HfO2 in No. 29, Li replacing Hf / r2SCAN meta-GGA / shortest Li–O bond length, q = +3: 1.96 Å / off-center displacement of Li (charge state +3): 0.59 Å